1. PtSiCSn [P3m1], -0.75% biaxial strain in the (0001) plane: optB88-vdW electronic density of states near the Fermi level (within about 0.2 eV) 0.304 states/eV per atom, total energy per atom referenced to zero strain 0.416 meV atom⁻¹, direction-averaged in-plane stress σ_ip (positive for tension) -1.099 GPa